First-principles data

Within r²SCAN+rVV10, the etch step (*Si)2(*SiCl)Si• + CCl4(g) → (*Si)2(*SiCl)SiCl + CCl3(g) (the dangling bond taking Cl from CCl4) on chlorine-passivated Si(100)-2×1 surface with one chlorine atom on each dimer atom (1.18 nm² cell) is found to have a ΔE_ZPE (separated reactants → separated products) of -0.01 eV.